Formula & Symmetry & System & Functional & Remark & Result \\
\hline
hexagonal VYGe$_{3}$ & P6$_{3}$/mmc & - & r2SCAN, from the Fermi surface & - & average plasma frequency 0.90 eV \\
orthorhombic Ni$_{18}$Sc$_{6}$Ge$_{11}$ & Immm & - & r2SCAN meta-GGA & - & V/N 13 Å³/atom \\
trigonal Al$_{2}$Zn$_{2}$CaGe$_{2}$ & P-3m1 & - & phonons alone in r2SCAN, at 300 K & - & r2SCAN electron mean free path at 300 K 12.2 nm \\
hexagonal Be$_{3}$CoV$_{3}$B$_{2}$ & P-62m & spin-orbit: if heavy & anisotropic Eliashberg theory in r2SCAN & - & anisotropic Eliashberg Tc with the r2SCAN functional (incl. SOC correction, if any) 8.8 K \\
wolframite-type FeMoO4 & P2/c & - & r2SCAN+U & the magnetic order is undecided & site magnetic moment (max.) 3.91 Bohr magnetons; magnetic polarization J 0.72 T; ferromagnetic stabilization energy relative to the lowest competing magnetic order -133 meV per magnetic atom \\
CsSb2O6 & Fd-3m & - & r2SCAN+rVV10 & - & site magnetic moment (max.) 0.16 Bohr magnetons; magnetic polarization J 0.08 T; magnitude of the spin polarization at the Fermi level 100 %; ferromagnetic stabilization energy relative to the lowest competing magnetic order 16 meV per magnetic atom \\
orthorhombic CrBeLuO$_{4}$ & Pnma & - & r2SCAN meta-GGA & - & V/N 10 Å³/atom \\
orthorhombic BeSiN2 & Pna21 & - & time-dependent r2SCAN & - & main EELS peak energy (TDDFT) 24.7 eV \\
cubic PtMgGe & F-43m & - & r2SCAN meta-GGA & - & V/N 18 Å³/atom \\
orthorhombic IrRe$_{8}$W(1 0 0) surface & Amm2 & - & r2SCAN meta-GGA & - & surface energy σ 2.8 J/m² \\
hexagonal CeOBr$_{2}$ & P6$_{3}$/mmc & - & the Bethe-Salpeter equation (on r2SCAN's bands) & - & BSE binding energy of the lowest singlet exciton 0.359 eV; oscillator strength f of the lowest-energy bright exciton, maximized over light polarization 2.6 per nm³; total oscillator strength of the first bright excitonic transition 1.75 per nm³; E(first non-dark singlet) − E(S$_{1}$) 60 meV; energy of the first bright exciton relative to the lowest singlet exciton 60 meV \\
cubic BiNaTe$_{2}$(1 0 0) surface & Fd-3m & - & r2SCAN+rVV10 & - & ionization potential 5.1 eV \\